formula; space group; case; method; hole conductivity effective mass (directional harmonic mean) [m_e]; experiment
GaP; R-3m; under 12 GPa; DFT-LDA; 0.244; GaP (F-43m) at ambient pressure: hole mass 0.5 m_e (mean value)